DFT results

triclinic C₁₂H₁₁FO₄S (space group P-1) was studied in r2SCAN+rVV10, where its formation energy equals -0.32 eV/atom.
Within r2SCAN+U, triclinic FeV(PO₄)₂ (space group P1) is found to have an elastic constant C44 of 59.0 GPa, an elastic constant C55 of 50.2 GPa, an elastic constant C66 of 50.3 GPa, an elastic constant C14 of 12.8 GPa, an elastic constant C15 of -4.3 GPa and an elastic constant C16 of 14.1 GPa.